First-principles data

Compound	Space group	Case	Theory	Remark	Surface energy [J/m2]
BiGaTeO6	P312	(11-20) surface plane, slab thickness = 7.8 Å	PBEsol	-	1.12
LuBiO2	R-3m	(11-20) surface plane, slab thickness = 3.4 Å	PBEsol	-	0.92
Ba2PdO3	Immm	(0 0 1) surface plane, slab thickness = 6.6 Å	LDA	doubtful: it includes the strain energy of another functional's geometry	0.64
WMo2Si6	Fmmm	(0 0 1) surface plane, slab thickness = 6.8 Å	HSE12+SOC	doubtful: it includes the strain energy of another functional's geometry	2.58
MnN (manganese mononitride)	I4/m	(1 1 0) surface plane, slab thickness = 15.8 Å	MACE-MPA-0 (machine-learned potential)	-	0.44
BaYZn2Ge2	P-3m1	(11-20) surface plane, slab thickness = 6.4 Å	rev-vdW-DF2	doubtful: it includes the strain energy of another functional's geometry	0.96
InGa4Al	C2/m	(0 1 0) surface plane, slab thickness = 9.6 Å	PBEsol	-	0.57
Pd7InSb2As2	C2/m	(1 0 0) surface plane, slab thickness = 8.1 Å	PBEsol	-	1.04
Ca2MgRh2	P4/mbm	(1 0 0) surface plane, slab thickness = 10.4 Å	LDA	doubtful: it includes the strain energy of another functional's geometry	1.32
Mg2LaPd2	I4/mmm	(1 0 0) surface plane, slab thickness = 6.2 Å	PET-OMat-S (machine-learned potential)	-	0.90
Ti5Te4	I4/m	(1 1 0) surface plane, slab thickness = 21.4 Å	PBEsol	-	0.52
Y3NiIn5	P-62m	(10-10) surface, 6.4 Å film	PBEsol	-	1.10
ordered Sr2.5Ca0.5Zn2	P4/mmm	(1 1 0) surface plane, slab thickness = 5.4 Å	PBEsol	-	0.53
Ti4Ru5Si	P4/mmm	(101) surface, 11.9 Å film	HSE06	doubtful: it includes the strain energy of another functional's geometry	3.20
Sn3P4	R-3m	(11-20) surface, 10.2 Å film	r2SCAN+D3(BJ)-ATM	-	0.64
Sc4AgIn2Ga	R-3m	(10-10) surface plane, slab thickness = 4.2 Å	r2SCAN	-	1.26
SrSc2In3	P4/mmm	(101) surface, 13.8 Å film	HSE06	doubtful: it includes the strain energy of another functional's geometry	0.93
YInO3	Pnma	(100) surface, 8.7 Å film	MS0	doubtful: it includes the strain energy of another functional's geometry	1.32
Zr4SnC2Se	P-6m2	(11-20) surface plane, slab thickness = 5.1 Å	r2SCAN	-	1.97
Pd6Cu2Ge	C2/m	(0 0 1) surface plane, slab thickness = 15.4 Å	PBEsol	-	2.08
Pd3In	Pmmn	(100) surface, 4.6 Å film	PBEsol	-	1.42
Ta3In	P4/mmm	(1 1 0) surface plane, slab thickness = 12.1 Å	PET-OMat-S (machine-learned potential)	-	1.81
Y2CN2O2	P-3m1	(11-20) surface plane, slab thickness = 5.5 Å	PBEsol	-	1.07
SrNiAl2	R3m	(11-20) surface plane, slab thickness = 10.5 Å	vdW-DF3-opt1	doubtful: it includes the strain energy of another functional's geometry	1.13